rev-vdW-DF2//r²SCAN+rVV10 gives initially bare Ag(111), after adsorbing 20.8 H per nm² (0.86 nm² cell) (remark: a rebuilt layer, which a real surface needn't reach; r2SCAN+rVV10 missed its lab check on level shifts) a work function Φ of 4.83 eV and a change in surface work function compared with the surface before modification of 0.09 eV.

LAK + Landauer transport gives Sn at the (11-22)[1-100] symmetric tilt grain boundary in hcp Ru (substituting for Ru, 4.23 solute atoms per nm²) (remark: the same calculation in r2SCAN missed its lab check on pure metals' clean boundaries; may not be converged) a solute-induced increase in specific grain boundary resistance of 0.29 fΩ m², a specific resistance (resistance × area) of 0.684 fΩ m², a mean reflection coefficient for electrons of 53.5 % and an area-normalised Landauer conductance, G/A of 0.7827 ×10¹⁵ S/m².

HSE06//r²SCAN+rVV10 predicts that the removal of one surface atom as NH3(g) on GaN(0001), with three F for every four top Ga atoms, after adsorbing 7.6 HF per nm² (1.05 nm² cell) (remark: not checked against measurements; a rebuilt layer, which a real surface needn't reach; an upper bound; the polar slab has an unscreened field) has a lowest-energy removal cost among the sites examined, any ligands taken off the surface of 1.81 eV.

RPBE on r²SCAN geometries predicts that Fe migration by the vacancy mechanism in ZrC (Fm-3m) (on Zr's site, paired with a vacancy of Zr) (remark: the same calculation in r2SCAN missed its lab check; a lower path may be missing) has an Ea for diffusion at constant cv of 2.05 eV.

PBEsol predicts that Ca and Nb co-doped wurtzite GaN (8.33% and 4.17% of cation sites, respectively) (stress-free, one Ga42Ca4Nb2N48 SQS, homogeneous ferroelectric reversal along the path through the layered-hexagonal nonpolar reference) (remark: not checked against measurements) has a transition-state energy for polarization switching, relative to the initial polar state of 350.0 meV per formula unit, an energy offset of the reversed-polarization state from the starting state, without dopant migration of 3.8 meV per formula unit and a Ps = ΔP/2 along the c axis of 126.4 μC cm⁻².

r²SCAN+rVV10 gives the reaction Hf-O + HBr → Hf-Br + H-O of one molecule with one Hf-O bond in amorphous HfSiO4 (at one 2.01 Å bond picked for a low transition state, with the attacked Hf bonded to 6 O, and the leaving O to 1 Si and 1 Hf at an angle of 103° to the bond, in the product) (remark: a learned potential made the glass; other bonds change too; the molecule falls apart with no barrier; the attacked bond doesn't fully break) a Bader charge on the attacked Hf atom of 2.60 e, a leaving O Bader charge of -1.46 e, an AIM charge on the bromine atom from the reactant molecule of -0.66 e and a partial charge (Bader) on the transferred H of 0.67 e.

HSE06 ΔSCF on r²SCAN+rVV10 geometries gives a Hf atom (in C12H33HfN4; bonded to 4 N, and to 2 O of the surface) of reacted Hf(NEtMe)4 (turned into C12H33HfN4 (with H from the slab, on Ga and O)) on a-InGaZnO4 (6.9 OH/nm²) (θ = 0.43 nm⁻²) (remark: not checked against measurements; one small patch, and a learned potential made the glass; the surface is metastable, as it has a lower form; other products may be lower; less sure for a transition metal in a compound) a ΔEB(Hf 4f7/2) relative to Hf with 4 N nearest neighbors in gas-phase Hf(NEtMe)4 of 0.20 eV.

r2SCAN gives H at the coincidence interface of Cu(111) with Al-terminated wurtzite AlN(0001) (one solute atom per 0.72 nm², matched at 13:9 surface cells, rotated by 13.9°, AlN strained by -2.2% and -2.2%) (remark: this method missed its lab check; an idealized interface, with no sites tried inside the AlN; the conductor would break within itself first; includes a transfer of charge that parted faces wouldn't have) a change in ideal work of separation per segregant atom, Rice-Wang thermodynamic model, segregant on the AlN fracture surface (negative if embrittling) of -1.19 eV and a change in interfacial work of separation ΔW_sep per area, solute on the AlN side after fracture of -0.26 J/m^2.

r2SCAN predicts that Hf on Zr's site next to Sc on Zr's site in monoclinic ZrO2 (P21/c) (charge -1) has an O Bader charge averaged over 2 atoms located 3.6 Å from the center of the defect of -1.30 e, a net atomic charge from Bader analysis for one Zr atom 3.9 Å from the center of the defect of 2.65 e, a net atomic charge from Bader analysis for one Zr atom 4.0 Å from the center of the defect of 2.65 e and a net atomic charge from Bader analysis for one Zr atom 5.1 Å from the center of the defect of 2.65 e.

LAK on r²SCAN geometries gives an O atom (bonded to 3 Ga; 3.12 Å from the defect) at interstitial H (charge +1; as a hydroxyl; nearest metals Ga at 2.3 Å, Ga at 2.4 Å, Ga at 2.5 Å, Ga at 2.6 Å and Ga at 3.4 Å) in amorphous Ga-Zn oxide (Ga:Zn = 5:1) (remark: such values missed their lab check; a learned potential made the glass; includes a lasting rearrangement of the glass) an oxygen-17 quadrupolar coupling C_Q of 4.84 MHz.

r²SCAN on HSE06 geometries gives Zr_{Al}–H_{i} in alpha-Al2O3 (R-3c) (charge -2, spin 1, about C3 symmetry, nucleus: Al with 1 H at 1.61 Å and 6 O at 1.88 to 2.15 Å, 3.4 Å from the atom with the most spin) an e²qQ/h of ²⁷Al of -1.66 MHz and a spin-up minus spin-down electron count in the atom's Voronoi cell of -0.003 electrons.

r2SCAN predicts that Mo(La) Σ3 (112)/[1-10] symmetric tilt grain boundary, bcc Mo host with La at the boundary (solute on the roomiest Mo site, 0.73 nm² of boundary per solute atom) (remark: this method missed its lab check) has an energy change on moving the solute from a substitutional site in bulk Mo to the segregation site of -0.24 eV.

ωB97M-V/SMD//B3LYP-D4 gives the first transition state in the aqueous cleavage of the In-O bond of In(OH)2(H2O)-OSi(OH)3 (a cluster model of a silicate of In) by HF2⁻ (3 further explicit waters, etchant at 1 mol/L, a path on which the metal first binds the new group; at this point: In-F forms) a Wiberg index of the scissile In–O bond to the leaving group of 0.46, an intrinsic atomic orbital (IAO) charge on the In center of 1.56 e, an IAO charge on the leaving O of -1.04 e and a Wiberg bond index of the forming In–F bond of 0.14.

rev-vdW-DF2 with spin-orbit coupling predicts that single-layer SnS2 stacked on polar single-layer CuGaP2Se6 (cells: √3×√3 on 1×1, rotation: 30°, strained to fit: polar layer, its dipole: away from SnS2, its contact side: without Cu) (remark: not checked against measurements) has a minus the ionization energy referenced to the upper vacuum level, at Γ of the folded supercell zone of -6.016 eV, a contribution of layer 1 from the bottom to the valence band maximum of 100 %, a contribution of layer 2 from the bottom to the valence band maximum of 0.00 %, a conduction band edge at M in the supercell's folded zone, relative to the vacuum above of -5.413 eV, a layer-projected weight of the conduction band minimum (CBM) on layer 1 from the bottom of 8 % and a layer-projected weight of the conduction band minimum (CBM) on layer 2 from the bottom of 92 %.

ωB97M-V//ωB97X-D3(BJ) gives the bimolecular gas-phase exchange Pt(CH3)2(CO)2 + AlH3 → PtH(CH3)(CO)2 + AlH2(CH3) an Eckart-barrier tunneling enhancement factor at the highest saddle point at 100 °C of 1, an Eckart-barrier tunneling enhancement factor at the highest saddle point at 200 °C of 1, an Eckart-barrier tunneling enhancement factor at the highest saddle point at 300 °C of 1 and an Eckart-barrier tunneling enhancement factor at the highest saddle point at 400 °C of 1.

HSE06 + one-dimensional multiphonon theory predicts that the point defect Pd_{Ti} in rutile TiO2 (total spin moment of 1 μB in the -1 charge state and 2 μB in the -2 charge state) (remark: a lower electronic state was found; depends on the cell's size; from an extrapolated curve; other routes probably dominate; such values missed their lab check badly, and real capture can be far faster) has a σn (direct multiphonon, 300 K, q = -1) of 8e-18 cm², a σn (direct multiphonon, 150 K, q = -1) of 1.1e-17 cm², a σn (direct multiphonon, 450 K, q = -1) of 6.3e-18 cm², an electron trapping coefficient at 300 K via direct multiphonon emission, trap charge state -1 prior to capture of 9.9e-11 cm³/s and an activation energy of the electron capture cross-section near 300 K, charge state -1 of -0.01 eV.

PBE0-D3(BJ)/SMD//B3LYP-D4 gives Zr–O bond cleavage in Zr(OH)3-OZr(OH)3 (a cluster model of ZrO2) by HF together with H3O⁺ in aqueous solution (extra explicit H2O: 3, etchant: 1 mol/L, preassociated, pathway: metal binds incoming ligand first) (remark: this method missed its lab check; includes the metal's uptake of water; the metal may hold too few waters; forms with a further bridge, which can be much lower, were left out) a Gibbs free energy of the product complex relative to the separated reactants at 25 °C of -129.0 kJ/mol.

r²SCAN ΔSCF gives an In atom (neighbours O at 2.08, 2.08, 2.10, 2.14 and 2.28 Å; nearest metal In at 3.03 Å; 2.28 Å from the defect) at an O vacancy (charge +2; the missing O was bonded to 1 In and 2 Ga; nearest metals Ga at 2.1 Å, In at 2.3 Å, Ga at 2.4 Å, Ga at 3.0 Å and In at 3.5 Å) in amorphous In-Ga-O with In:Ga = 1:1 (remark: not checked against measurements; a learned potential made the glass; without the cell's charged background, about 0.2 eV higher per unit of positive charge) a core-electron binding energy shift ΔCEBE of In 3d from the In mean in the defect-free film of 0.29 eV.

TASK on r²SCAN geometries gives rutile GeO2 (P42/mnm) with Ce on 6.25% of the Ge sites (2.2×10²¹ cm⁻³) (periodic array of neutral dopants, at the undoped r2SCAN lattice, site symmetry mmm, no spin-orbit coupling) (remark: not checked against measurements; another form is close in energy, and other methods may prefer it) a VBM energy of the doped crystal relative to the pristine VBM, after alignment at the host cores of 0.005 eV, a VBM spectral weight of 94 %, a Ce-projected weight of the valence-band edge of 0.1 %, a ΔE_CBM (doped minus undoped, host cores aligned) of 0.363 eV, a fraction of spectral weight preserved at the conduction band edge of 84 % and a Ce contribution to the conduction band minimum of 0.3 %.

rev-vdW-DF2 gives Sc(Me-amd)3 adsorbed on Al/Sc-terminated Al3Sc(111) precovered with 6.9 H per nm² (2.03 nm² cell, Me-amd: N,N'-dimethylacetamidinate) (remark: this method missed its lab check on clean surfaces; the search may have missed a lower arrangement of the layer; it binds differently on the clean surface) a change in adsorption energy relative to the clean surface (positive = weaker binding) of 0.62 eV.

r²SCAN+rVV10 with HSE06 band edges predicts that the point defect Cd_{Ga} in GaAlSb2 (P-4m2) (ordered alloy) (remark: this method missed its lab check) has a highest stable charge state of 0.00 e and a lowest stable charge state q of -1 e.

DD-r²SCAN predicts that Ga on Al's site next to a vacancy of Al in wurtzite AlN (P63mc) (net spin 2 μB at charge -1 and 1 μB at charge -2) (remark: such values missed their lab check) has an E_rel (q = -1, from the q = -2 geometry) of 0.79 eV, an electron–phonon coupling strength (Huang–Rhys factor) in charge state -1, from the geometry of charge state -2 of 12, an effective phonon energy ħΩ in charge state -1, along the -1/-2 configuration coordinate of 57 meV, an E_rel (q = -2, from the q = -1 geometry) of 0.84 eV, an electron–phonon coupling strength (Huang–Rhys factor) in charge state -2, from the geometry of charge state -1 of 12 and an effective phonon energy ħΩ in charge state -2, along the -1/-2 configuration coordinate of 61 meV.

rev-vdW-DF2 gives atomic Cl adsorbed on Co/Si-terminated CoSi(100) precovered with 3.2 Me-amd per nm² (1.56 nm² cell, Me-amd: N,N'-dimethylacetamidinate) (remark: the layer rearranges into a lower form than its reference) a minimum bond length from adsorbed-species chlorine to surface cobalt of 2.26 Å.

(RPA+rSE)@PBEsol//r²SCAN+rVV10 predicts that the reaction HF(g) → HF(surface, split or whole) on restructured bare (0001) surface of β-Si3N4 following adsorption of 2.7 molecules of HF per square nanometer (1.50 nm² slab cell) (remark: not checked against measurements; a rebuilt layer, which a real surface needn't reach; its edge-sharing tetrahedra may be unusually reactive) has a mean reaction energy between zero coverage and this coverage of -3.97 eV.

r²SCAN+rVV10//rev-vdW-DF2 predicts that C/D0_23-ZrAl3(110) (Al-terminated), with C as atoms (slab cell with a surface area of 1.47 nm²) (remark: not checked against measurements; the surface itself rearranges; at best metastable in rev-vdW-DF2; lies above a mixture of thinner and denser layers in rev-vdW-DF2; may be far too high, as forms that rebuild the surface were set aside) has an E_f per adsorbate at 8.2 nm⁻² (average, referenced to CH4(g) and H2(g)) of 2.09 eV.

HSE06 on r²SCAN geometries gives the metal atom (of those within 4 Å) whose 1s level changes most at interstitial H (charge +1) in amorphous In-Zn-O with In:Zn = 5:1 (remark: such values missed their lab check, which had only other elements; a learned potential made the glass; some sites include a lasting rearrangement of the glass) a mean abs(C_Q) of ¹¹⁵In bonded to 6 O (7 sites) of 145 MHz.

ωB97M-V/SMD//B3LYP-D4 with 12 explicit outer waters gives the uncharged aqueous species [B(H2PO4)2(OH)(H2O)] (tetrahedral, singlet, ligand bound by 2 phosphoryl O, protonated at phosphoryl O ×4; ligand, in any protonation state: phosphate) a net IAO charge on the outer-sphere waters of 0.33 e.

harmonic transition-state theory on RPBE//rev-vdW-DF2 predicts that the reaction CpH* → (Cp)* + H* on Cu(111) has a 300 °C reverse rate constant per site at unit coverages, log10(k/s⁻¹) of 4.4 and a base-10 logarithm of the reactive sticking coefficient at 300 °C of -14.9.

DD-PBE0 on HSE06 geometries predicts that As on Ge's site next to a vacancy of Ge in diamond-cubic Ge (Fd-3m) (at the measured lattice, charge -2, spin 1/2, about Cs symmetry, nucleus: Ge with 4 Ge at 2.46 to 2.51 Å, 4.45 Å from the atom with the most spin, mean of 2 alike) (remark: probably depends on the cell's size; sensitive to the k-mesh) has a spin-up minus spin-down electron count in the atom's Voronoi cell of 0.013 electrons.

r2SCAN gives GeTe (R3m) (polar rhombohedral, shear system (11-20)[-1101], other five stress components relaxed) a small-strain shear modulus of 38 GPa.

LDA gives a bilayer of α-In2Se3-type Al2Se3 (fourfold side down) sliding from AbBcA BaAcB to AbBcA CbBaC stacking (stacking written from the bottom layer up, anion sites capitalized) (remark: not checked against measurements; rough, as the gap is nearly or fully closed) a change in the electrostatic potential rise from the vacuum below to the vacuum above of 15.2 mV, a switchable out-of-plane polarization P_2D (half the absolute change in dipole per area) of 0.067 pC/m and a peak interlayer shear stress (out of AbBcA BaAcB stacking) of 279 MPa.

B3LYP-D4/C-PCM with 12 explicit outer waters gives [Zn(C2H8N2)3]²⁺ in aqueous solution (octahedral, singlet, ligand bound by 6 amine N; ligand, in any protonation state: ethylenediamine) a ⟨r(Zn–N_amine)⟩ of 2.208 Å, a number of solute–H···OH₂ hydrogen bonds to the outer waters of 2 and a number of hydrogen bonds accepted from outer-sphere water molecules of 0.00.